When the band of the C-C stretch of CH bonded to two C and Ru (the 3rd highest in wavenumber of 3 such; 3 modes per cell) at the reacting site after the step RuCp2 → C10H9Ru* + H* (RuCp2 dissociates at a C-H bond of a ring) on p(2×2)-O on Ru(0001) at a quarter monolayer in hcp hollows (cell covering 1.0 square nanometres) is calculated with r²SCAN+rVV10 (remark: the product may have lower forms), the mean length of the bonds involved in the stretch is 1.438 Å, the axial component of the bond's Cartesian interatomic force constant is 25.8 eV/Å² and the relative weight of the specified vibration in the band is 55 %.
We ran r²SCAN+rVV10 on a C atom (bonded to H, N and C, and to Si of the surface) of intact adsorbed pyrrole on pristine NiSi(010) in the Pnma setting with b as the smallest lattice parameter (coverage = 0.89/nm2) (remark: the thin slab distorts; the surface is metastable, as it has a lower form) and found that its C–H bond length is 1.09 Å, its C–N bond length is 1.54 Å, its C-C bond distance is 1.57 Å, its adsorbate–surface C–Si bond length is 1.93 Å and its perpendicular height above the outermost heavy atom of the adsorbate-free substrate is 1.6 Å.